Calculations on WZrS$_{3}$Se (P3m1) with PBE+D3(BJ) yield a calculated density of 6.266 g/cm3, a mean nearest-neighbour (NN) spacing of 2.518 angstrom, a unit-cell parameter a of 3.348 angstrom, a lattice parameter c of 24.58 angstrom and a mean bond length between the Zr site and its 6 nearest neighbours of 2.584 angstrom.
With PBE+D3(BJ), we obtain for ReSSe (P63mc) a calculated density of 9.191 g/cm3, a mean nearest-neighbour (NN) spacing of 2.437 angstrom, a unit-cell parameter a of 3.137 angstrom, a lattice parameter c of 12.60 angstrom and a mean bond length between the Re site and its 6 nearest neighbours of 2.472 angstrom.
Calculations on BaAl$_{2}$HfO$_{6}$ (P4/mmm) (at 10 gigapascals) with revTPSS (remark: doubtful) yield a m$_{h}$* (harmonic average over directions) of 1.760 m_0.
With GGA-PBE, we obtain for GdY (R$\bar{3}$m) (remark: not the ground state) a calculated density of 6.302 g/cm3, a mean nearest-neighbour (NN) spacing of 3.579 angstrom, a unit-cell parameter a of 3.580 angstrom, a lattice parameter c of 17.54 angstrom and a mean bond length between the Gd site and its 12 nearest neighbours of 3.579 angstrom.
With r²SCAN, we obtain for Th$_{2}$CoAu$_{3}$ (P$\bar{6}$m2) a formation energy per atom of -0.51 eV/atom.
Calculations on ordered ZrS$_{1.5}$Se$_{0.5}$ (P3m1) with PBE+D3(BJ) yield a stiffness matrix element C44 of 4.97 GPa and a Poisson's ratio from the Hill-averaged bulk and shear moduli of 0.322.
Calculations on ordered Hf$_{0.5}$Ti$_{0.5}$Ge$_{0.5}$Si$_{0.5}$O$_{4}$ (I$\bar{4}$m2) (at 10 gigapascals) with PET-MAD-S 1.6 (machine-learned potential) yield a volume of 10.3 Å³ per atom.
With SevenNet-l3i5+D3(BJ) (machine-learned potential), we obtain for InGaO3 (Cm) (+2.25% shear strain between [010] and [100]) a strain energy E$_{s}$ of 0.626 meV per atom and a τ$_{shear}$ of 0.749 GPa.